{"formula": "fluorinated wurtzite ZnO(0001), with 5.6 bridging F per nm²", "case": "etch step *ZnF2 + *O + HF(g) + H2O(g) → *ZnF2-F + *O-H + H2O(g), where F is shared with Zn and Zn (HF splitting its H-F bond over ZnF2 and O, with H2O as the proton's relay), 1.08 nm² cell", "xc": "rev-vdW-DF2//r2SCAN+rVV10", "remark": "not checked against measurements; the polar slab has an unscreened field", "initial-state coadsorption energy E_coads for both molecules (negative values indicate binding) [eV]": -1.90, "best-site net reaction energy including product desorption, relative to the separated reactants [eV]": -0.67}
{"formula": "gaseous ZrFCl2", "case": "name: dichlorofluorozirconium", "xc": "binary-encounter-Bethe (BEB) theory on G0W0 levels//ωB97X-D3(BJ)", "remark": "not checked against measurements", "electron-impact ionization rate constant (Maxwellian EEDF, T_e = 2 eV) [m³/s]": 3.5e-16, "electron-impact ionization rate constant (Maxwellian EEDF, T_e = 3 eV) [m³/s]": 2.7e-15, "electron-impact ionization rate constant (Maxwellian EEDF, T_e = 5 eV) [m³/s]": 1.7e-14, "electron-impact ionization rate constant (Maxwellian EEDF, T_e = 10 eV) [m³/s]": 8.7e-14}
{"formula": "monoclinic indium gallium zinc oxide", "sg": "#10", "case": "V(In)-H(i), cation-ordered structure, In site coordinated by 6 O, average distance 2.19 Å, total magnetic moment 1 μB for q = -1 and 0 μB for q = -2", "xc": "HSE06", "remark": "such barriers missed their lab check, and real ones can be far lower", "height of the crossing point above the initial-state minimum in the configuration coordinate diagram, electron capture at q = -1 [eV]": 0.06}
{"formula": "hexagonal lanthanum sesquioxide", "sg": "#164", "case": "C(La) center, overall spin moment 3 μB when the defect charge is +4, 2 μB when it is +3, metastable arrangement when it is +3", "xc": "HISS", "remark": "it has rearranged away from the named sites; the same atoms are lower as another defect; the spin is unsure; such values missed their lab check", "Franck–Condon relaxation energy in charge state +4 after a vertical transition from charge state +3 [eV]": 1.14, "HR factor, q = +4, starting at the q = +3 geometry": 43, "ħω_eff, charge state q = +4, along the +4/+3 configuration coordinate [meV]": 22, "Franck–Condon relaxation energy in charge state +3 after a vertical transition from charge state +4 [eV]": 1.25, "HR factor, q = +3, starting at the q = +4 geometry": 43, "ħω_eff, charge state q = +3, along the +4/+3 configuration coordinate [meV]": 25}
{"formula": "tetragonal zirconium(IV) silicate", "sg": "#141", "case": "Pt(i) center, μ_i = μ_i(pure element) for every species", "xc": "rev-vdW-DF2 with HSE06 band edges", "remark": "a lower state may be missing; not checked against measurements", "defect formation energy E^f for a mid-gap Fermi level [eV]": 6.02, "stable charge state q at midgap E_F [e]": 0.00}
{"formula": "hafnium zirconate", "sg": "#7", "case": "Ga(Hf)-La(Zr), polar o-phase, (001) planes stacked Hf/Zr/Hf/Zr, q = -2", "xc": "r2SCAN", "Bader charge on a single O atom at 1.0 Å from the defect centre [e]": -1.31, "Bader charge on a single O atom at 2.1 Å from the defect centre [e]": -1.31, "Bader charge on a single O atom at 2.2 Å from the defect centre [e]": -1.32, "Bader charge on a single O atom at 2.6 Å from the defect centre [e]": -1.34, "Bader charge on a single O atom at 2.9 Å from the defect centre [e]": -1.29, "Bader charge on a single O atom at 3.0 Å from the defect centre [e]": -1.34}
{"formula": "product complex of the gas-phase abstraction MoCp2Cl2 + H → MoCp2Cl + HCl", "case": "doublet state", "xc": "PW6B95-D3(BJ)//ωB97X-D3(BJ)", "remark": "not checked against measurements", "enthalpy at 298 K with respect to the infinitely separated reactants [kJ/mol]": -170.3}
{"formula": "NiSi", "sg": "Pnma", "case": "Os migration by the vacancy mechanism, on Ni's site, paired with a vacancy of Ni, axes b < a < c", "xc": "r2SCAN", "remark": "not checked against measurements", "vacancy–solute binding energy, positive for attraction [eV]": 0.16}